Computed values

Q: What does r²SCAN+rVV10//rev-vdW-DF2 give for the reaction NH$_3$* → NH$_2$* + H* on Rh(111) precovered with 1.3 hfac per nm² (1.57 nm² cell, hfac: hexafluoroacetylacetonate) (remark: the same calculation in rev-vdW-DF2 missed its lab check on clean surfaces' barriers; any barrier to entering the layer is left out; the slab's lower magnetic state isn't used)?
A: The energy of the transition state relative to the gas-phase reactant is -0.02 eV.

Q: What does DFT (r2SCAN) give for a near-interface V_Ga-H defect at SiO$_2$ on the polar faces of GaN (distance from interface 1 3.3 Å, within GaN, (0001) Ga-face in contact with SiO$_2$) (remark: one site in one model; one charge is only metastable; the defect moves or rebonds away from this site; an unsure charge correction; the same calculation in HSE06 missed its lab check)?
A: The transition level above valence band of GaN (+4/0) is -0.15 eV.

Task: estimate the HSE06 on r²SCAN geometries result for a Ga atom (bonded to 4 O; 3.74 Å from the defect) at an O vacancy with one H 2.7 Å away (charge -1; as H on metal; the missing O was bonded to 1 In and 3 Zn; the metals nearest to the vacant site are In at 1.4 Å, Zn at 2.2 Å, Zn at 2.4 Å, Zn at 3.0 Å and In at 3.2 Å) in amorphous InGaZnO4 (remark: such values missed their lab check; a learned potential made the glass; metals trap two of the electrons, and in HSE06 such forms are almost never as stable as charge +1; includes a lasting rearrangement of the glass).
Answer: quadrupole coupling C_Q of ⁷¹Ga -22.4 MHz

Q: What does hybrid DFT (HSE06) give for a Ni interstitial (Ni$_\text{i}$) in WO$_3$ (tungsten trioxide) (space group P2$_1$/c)?
A: The distance from the Ni atom to its nearest neighbour, O (charge +3) is 1.74 Å, the distance from the Ni atom to its nearest neighbour, O (charge +2) is 2.06 Å and the distance from the Ni atom to its nearest neighbour, O (charge 0) is 2.04 Å.

Task: estimate the optB88-vdW//rev-vdW-DF2 result for the reaction Cu(CF3C(O)CC(CF3)O)(cod)* → Cu(cod)* + CF3C(O)CC(CF3)O* on Al-terminated θ-CuAl2(001) (cod: 1,5-cyclooctadiene) (remark: the same calculation in rev-vdW-DF2 missed its lab check).
Answer: activation barrier from the adsorbed reactant 0.14 eV

Q: What does r²SCAN+rVV10 give for polar o-Hf$_{0.25}$Zr$_{0.75}$O$_2$ with 12.5% of the cations replaced by La and 3.12% of the O sites left vacant as compensation (stress-free, Zr$_{21}$Hf$_7$La$_4$O$_{62}$ SQS supercell, one configuration) (remark: the polar phase is strongly distorted)?
A: The mean static permittivity (at fixed strain) is 28.4, the static permittivity along the long axis a (at fixed strain) is 23.8, the static permittivity along b (at fixed strain) is 29.4 and the static permittivity along the polar axis c (at fixed strain) is 32.1.

Task: estimate the HSE06 ΔSCF on r²SCAN geometries result for an O atom (neighbours Ga at 1.87 Å (which has 4 O), Ga at 1.96 Å (5 O), Ga at 2.00 Å (4 O), Ga at 2.25 Å (5 O); 2.92 Å from the defect) at an O vacancy (charge +2; the missing O was bonded to 3 Ga; nearest metals Ga at 2.3 Å, Ga at 2.3 Å, Ga at 2.9 Å, Ga at 3.0 Å and Zn at 3.3 Å) in amorphous Ga-Zn oxide (Ga:Zn = 5:1) (remark: not checked against measurements; a learned potential made the glass; includes a lasting rearrangement of the glass; without the cell's charged background, about 0.2 eV higher per unit of positive charge).
Answer: core-level O 1s binding-energy shift (relative to its element's mean in the defect-free film) 0.83 eV

Q: What does HSE06+rVV10 on r²SCAN+rVV10 geometries give for one Cs adatom on unsupported monolayer graphene bearing a divacancy in the 555-777 configuration (remark: the same calculation in r2SCAN+rVV10 missed its lab check)?
A: The binding energy (at its deepest site, against the free atom, positive if bound) is 2.96 eV, the energy relative to the free atom (at the transition state for passing through) is 11.62 eV, the energy relative to an adatom on the pristine sheet (at its deepest site) is -1.31 eV and the energy relative to an adatom on the pristine sheet (at the transition state for passing through) is 13.28 eV.

Q: What does harmonic transition-state theory on RPBE//rev-vdW-DF2 give for the formation of SiH$_3$SiH$_2$* and SiH$_3$* from Si$_3$H$_8$* on the Co/Si-terminated (100) facet of CoSi already carrying 13.7 Si adatoms per nm² (supercell area of 1.17 nm²) (remark: the reactant is unbound in this method, so this means little)?
A: The log10 of the forward rate constant in s⁻¹ (200 °C) is -0.8, the log10 of the forward rate constant in s⁻¹ (300 °C) is 1.5 and the log10 of the forward rate constant in s⁻¹ (400 °C) is 3.1.

Task: estimate the DFT (LDA) result for monoclinic P21/c ZrO$_2$ co-doped with Ba (3.12%) and Mo (3.12%) on the cation sublattice (stress-free, Zr$_{30}$BaMoO$_{64}$ SQS supercell, one configuration) (remark: not checked against measurements).
Answer: shortest edge of the pseudocubic cell 5.097 Å, middle edge of the pseudocubic cell 5.204 Å and longest edge of the pseudocubic cell 5.220 Å

Q: What does DFT-PBEsol give for polar orthorhombic (Pca21) HfO2 with Gd on 6.25% of the cation sites and compensating vacancies on 1.56% of the O sites (clamped to the polar phase's (001) plane at -2% biaxial strain, in its own lowest orientation, one quasi-random Hf30Gd2O63 cell) (remark: not checked against measurements)?
A: The energy relative to the polar Pca21 film is -23.3 meV per formula unit.

Q: What does DFT (r2SCAN) give for an H atom (neighbours Ga at 1.60 Å (which has 2 O), In at 2.02 Å (5 O); nearest O at 2.36 and 2.43 Å) at an O vacancy with one H 2.4 Å away (charge -1; as H on metal; the missing O was bonded to 1 In and 2 Ga; the metals nearest to the vacant site are Ga at 1.3 Å, In at 1.9 Å, Ga at 2.2 Å, Ga at 3.6 Å and In at 3.6 Å) in amorphous In-Ga oxide (In:Ga = 1:1) (remark: such values missed their lab check, which had only other elements; a learned potential made the glass; metals trap two of the electrons, and in HSE06 such forms are almost never as stable as charge +1)?
A: The quadrupole coupling C_Q of ²H is 0.092 MHz and the field-gradient asymmetry η is 0.04.

Task: estimate the PBEsol ΔSCF on r²SCAN+rVV10 geometries result for a Hf atom (in C9H16HfN2; bonded to 2 N and 6 C, and to 2 O of the surface) of the adsorbed product of the step O-Hf(C5H5)(NMe2)2* + O → O-Hf(C5H5)(NMe2)(NMeCH2)* + OH (earlier: HfCp(NMe2)3 binds at O-H and loses NMe2 as HNMe2) on hydroxylated monoclinic HfO$_2$($\bar{1}$11) surface (2.3 terminal OH/nm², 2.3 bridging OH/nm²) (adsorbed at a surface density of 0.76 × 10¹⁴ per cm²) (remark: not checked against measurements; the product may have lower forms; less sure for a transition metal in a compound).
Answer: core-level Hf 4f7/2 binding-energy shift (relative to Hf bonded to 3 N and 5 C in gaseous HfCp(NMe2)3) 0.45 eV

Q: What does PBEsol on HSE06 geometries give for Si at the B position (Si$_\text{B}$) in BN (boron nitride) (space group F$\bar{4}$3m) (charge 0, spin 1/2, about C3v symmetry, nucleus: B with 4 N at 1.54 to 1.58 Å, 2.62 Å from the atom with the most spin, mean of 3 alike) (remark: this charge is never the stable one; the cell is far too small for this state)?
A: The isotropic ¹¹B hyperfine coupling a is -0.04 MHz, the axial ¹¹B hyperfine coupling b (A∥ = a + 2b) is 0.63 MHz, the quadrupole coupling eQVzz/h of ¹¹B is 0.47 MHz and the net spin on the atom (in its Voronoi cell) is 0.010 electrons.

Task: estimate the ωB97X-D3(BJ) result for the gas-phase ligand exchange YCl3 + Al(N(CH3)2)3 → Y(N(CH3)2)Cl2 + Al(N(CH3)2)2Cl.
Answer: Y-N distance (new bond in the first product) 2.09 Å, Y-N Mayer bond order (new bond in the first product) 1.00, Hirshfeld charge on the Y in the first product 0.85 e, Al-Cl distance (new bond in the second product) 2.10 Å, Al-Cl Mayer bond order (new bond in the second product) 1.13 and Hirshfeld charge on the Al in the second product 0.57 e

Q: What does DFT-PBEsol give for the band of the N-H stretch of weakly hydrogen-bonded NH2 bonded to Hf and Si (one mode per cell) at the reacting site after the step N-H* + HfCl4 → N-HfCl3* + HCl on α-cristobalite SiO2(101) with 4.9 NH2 per nm² (1.6 nm² cell) (remark: one of several forms of this termination; the product may have lower forms)?
A: The mean length of the stretching bonds is 1.036 Å.

Task: estimate the r²SCAN+rVV10 result for an MFM capacitor at 0 V (ferroelectric: tetragonal P4mm BaTiO$_3$ (001), both electrodes: Pt (001)) (25 cation layers with BaO termination, fcc Pt coherently strained to the film in-plane, ideal abrupt interfaces, single domain, plane 1 at the tail-end interface of P) (remark: not checked against measurements).
Answer: out-of-plane polar cation-anion offset in cation plane 7 0.14 Å, out-of-plane polar cation-anion offset in cation plane 8 0.16 Å, out-of-plane polar cation-anion offset in cation plane 9 0.14 Å, out-of-plane polar cation-anion offset in cation plane 10 0.15 Å, out-of-plane polar cation-anion offset in cation plane 11 0.14 Å and out-of-plane polar cation-anion offset in cation plane 12 0.15 Å

Q: What does r²SCAN+rVV10 give for the reaction Co(C5H5)(CO)* → Co(C5H5)* + CO* (further dissociation; following CoCp(CO)2 → Co(C5H5)(CO)* + CO*; the grafted Co is bonded to four W of the surface) on clean W(110) (1.13 nm² supercell)?
A: The zero-point correction to the activation barrier is -0.02 eV and the zero-point correction to the reaction energy is -0.01 eV.

Task: estimate the hybrid DFT (HSE06) result for Si on Hf's site next to Si on Hf's site in HfSiO4 (space group I41/amd) (charge +2, spin 1, about C1 symmetry, nucleus: O with 1 Si at 1.59 Å and 1 Hf at 2.08 Å, 3.07 Å from the atom with the most spin).
Answer: isotropic ¹⁷O hyperfine coupling a -11.8 MHz, axial ¹⁷O hyperfine coupling b (A∥ = a + 2b) -2.06 MHz, quadrupole coupling eQVzz/h of ¹⁷O -3.26 MHz, field-gradient asymmetry η 0.12, net spin on the atom (in its Voronoi cell) 0.029 electrons and net s spin on the atom (in its PAW sphere) 0.003 electrons

Task: estimate the ωB97M-V/SMD//B3LYP-D4 with no outer waters result for aqueous [TeOF4]²⁻ (square pyramidal, singlet).
Answer: Wiberg bond order from Te to F 0.36 and Wiberg bond order from Te to oxo 1.12

Task: estimate the DFT (r2SCAN) result for Cd at the Ge position (Cd$_\text{Ge}$) in tetragonal germanium dioxide (net charge -2 e).
Answer: Bader charge of O (mean over 6 atoms 2.1 Å from the defect's centre) -1.30 e, Bader charge of Ge (mean over 2 atoms 2.9 Å from the defect's centre) 2.61 e, Bader charge of O (mean over 4 atoms 3.3 Å from the defect's centre) -1.30 e and Bader charge of Ge (mean over 3 atoms 3.4 Å from the defect's centre) 2.58 e

Task: estimate the RPBE on rescaled r²SCAN geometries result for an unsupported 1.17-nm-thick nanosheet with (010) faces, made of NiSi (nickel monosilicide) (space group Pnma) (7-atomic-layer slab, ordered Cl adsorption on the top side at a coverage of 3.5 × 10¹⁴ atoms/cm², conduction along [100] at 300 K) (remark: not checked against measurements).
Answer: ballistic conductance per width 7.60 G₀/nm, ballistic conductance per cross-sectional area 0.496 ×10¹⁵ S/m², ratio to the bulk's ballistic conductance per area 0.779, ratio to the bulk's conductivity (at the same constant relaxation time) 0.514 and ratio to the clean film's ballistic conductance (along the same crystal direction) 0.851

Q: What does ωB97M-V//ωB97X-D3(BJ) give for the gas-phase reaction Al(CH3CH(CH3)O)(CH3)2 + Si(OH)3(Si(OH)3) → Al(CH3CH(CH3)O)(Si(OH)3)(CH3) + Si(OH)3(CH3) (second reactant: a molecular model of an oxygen vacancy, which is an Si-Si bond; surface modeled: silica) (remark: not checked against measurements; another of the model's groups binds in the highest saddle, which may lie too low; a lower saddle may exist)?
A: The transition-state enthalpy at 298 K (relative to the separated reactants, singlet path, step 2 of 2) is -34.9 kJ/mol.

Task: estimate the r²SCAN+rVV10 result for interstitial Mn in GaAlSb2 (space group P-4m2) (an ordered alloy).
Answer: distance from the Mn atom to its nearest neighbour, Ga (charge +2) 2.77 Å, distance from the Mn atom to its nearest neighbour, Ga (charge +1) 2.59 Å and distance from the Mn atom to its nearest neighbour, Ga (charge 0) 2.55 Å